First-principles data

rev-vdW-DF2 gives HCOOH* dissociation to CHOH* + O* on CH2CHCH2/Rh(211) with 2.8 CH2CHCH2 species/nm² (supercell area of 1.07 nm²) (remark: this method missed its lab check on clean surfaces' barriers; the layer rearranges into a higher form than its reference, and a lower one may exist; the barrier may be too high, as the path starts above the reactants' lowest state) an activation energy of the reverse reaction from the separately adsorbed products of 0.90 eV.